Computed values

* MeOH adsorbed on hydroxylated α-Al2O3(1-102), with 4.1 terminal OH and 4.1 bridging OH per nm², coverage 0.82 × 10¹⁴ cm⁻², molecular state: r2SCAN+rVV10 shortest O(adsorbate)-Al(surface) bond length 1.92 Å, shortest H···O hydrogen-bond distance in O-H···O, adsorbate as donor 1.52 Å, largest Δr(O–H) upon adsorption 0.068 Å, largest Δr(C–O) upon adsorption 0.023 Å, largest Δr(C–H) upon adsorption -0.007 Å